crystal & symmetry & method & result & measured \\
\hline
Mn3GeC & I4/mcm & r2SCAN & largest atomic moment 3.00 μB; magnetisation 0.21 T; size of the spin polarisation at Fermi level 30 %; lead of parallel spins over the best other order -64 meV per magnetic atom & - \\
Ag2InAlSe4 & I-4, tetragonal & r2SCAN+rVV10 & shear modulus 14 GPa; Young's modulus 38 GPa & - \\
SrNiSn2 & Cmcm, orthorhombic & r2SCAN & density 6.54 g/cm³; energy above competing phases -8 meV/atom; cohesive energy 3.76 eV/atom; states at Fermi level 0.49 per eV per atom & - \\
AgGaTeSe & I2_12_12_1, orthorhombic & r2SCAN & shear modulus 17 GPa; Young's modulus 46 GPa & - \\
BaAu2SiSe4 & C222_1, orthorhombic & DD-RSH-CAM with spin-orbit coupling & theoretical band gap 1.88 eV & - \\
Si2Se & Cmce, orthorhombic & r2SCAN & volume 21.2 Å³ per atom & - \\
ScTiN2 & P4/mmm & r2SCAN & density 4.85 g/cm³; energy above competing phases 37 meV/atom; cohesive energy 6.60 eV/atom; states at Fermi level 0.28 per eV per atom & - \\
NiRh2(013) surface & Immm, orthorhombic & r2SCAN & surface energy 2.04 J/m² & - \\
YNi2Ga5 & Immm, orthorhombic & PBEsol & lowest optical vibration at Γ 58 cm⁻¹; highest vibration at Γ, without the longitudinal shift 312 cm⁻¹; frequency of Y in step with its own copies 98.2 cm⁻¹ & - \\
InAl7N8 & Cm & r2SCAN & formation energy -1.39 eV per atom & - \\
Cu2In2SiS6 & Cc, monoclinic & r2SCAN+rVV10 & density 4.28 g/cm³; energy above competing phases 41 meV/atom; cohesive energy 3.98 eV/atom & Cu2In2SiS6 (monoclinic): density 4.2342 g/cm³ (X-ray density) \\
Mg6Cu16Si7 & Fm-3m, cubic & PBEsol & shear modulus 63 GPa; Young's modulus 161 GPa & - \\